{"compound": "gas-phase reaction MoCl3(OH)2 → MoCl3(OH) + OH", "method": "a collision-limit estimate on PBE0-D3(BJ)", "remark": "not checked against measurements", "log10 of the upper limit to the high-pressure-limit rate constant (s⁻¹) at 200 °C": -11.1, "log10 of the upper limit to the high-pressure-limit rate constant (s⁻¹) at 300 °C": -6.0, "log10 of the upper limit to the high-pressure-limit rate constant (s⁻¹) at 400 °C": -2.4}
{"compound": "the gas-phase reaction MgCp(hmds) → MgCp + hmds", "system": "hmds: bis(trimethylsilyl)amido", "method": "a collision-limit estimate on ωB97M(2)//PBE0-D3(BJ)", "remark": "not checked against measurements", "log10 of the upper limit to the high-pressure-limit rate constant (s⁻¹) at 200 °C": -24.2, "log10 of the upper limit to the high-pressure-limit rate constant (s⁻¹) at 300 °C": -16.5, "log10 of the upper limit to the high-pressure-limit rate constant (s⁻¹) at 400 °C": -11.2}